ScCl (R-3m): calculated and measured properties

Lattice constant c. Calculations give 26.35 Å with PBE+D3(BJ) and 26.23 Å with r2SCAN+D3(BJ). Experiment gives 26.71 Å (single crystal, X-ray diffraction).

Lattice constant a. Calculations give 3.498 Å with r2SCAN+D3(BJ) and 3.461 Å with PBE+D3(BJ). Experiment gives 3.473 Å (single crystal, X-ray diffraction).